Computed values

- β-Si3N4, Si-site Tc (Tc_Si), net spin 2 μB at charge +1 and 1 μB at charge 0: DFT (r2SCAN) (remark: such energies were too low in their lab check) vertical emission energy for radiative capture of an electron by the defect in charge state +1 3.13 eV, vertical optical transition energy for electron ionization at q = 0 4.25 eV, photon energy of vertical emission on hole capture at charge 0, if radiative 0.74 eV, vertical optical ionization energy, hole to the valence band, initial charge state +1 1.86 eV
- diamond (C), Si–vacancy pair (Si_C–V_C), net spin 1 μB at charge -1 and 0 μB at charge -2: hybrid DFT (HSE06) (remark: such energies were too low in their lab check) vertical emission energy for radiative capture of an electron by the defect in charge state -1 2.94 eV, vertical optical transition energy for electron ionization at q = -2 3.10 eV, photon energy of vertical emission on hole capture at charge -2, if radiative 2.19 eV, vertical optical ionization energy, hole to the valence band, initial charge state -1 2.35 eV